{"compound": "beta-trisilicon tetranitride", "system": "Au_Si, net spin moment: 1 μB for charge -2, 0 μB for charge -3", "method": "DD-r2SCAN", "mass-weighted displacement ΔQ between the charge states (-2/-3) [amu^½ Å]": 7.40, "largest displacement of an atom between the charge states (-2/-3) [Å]": 0.50}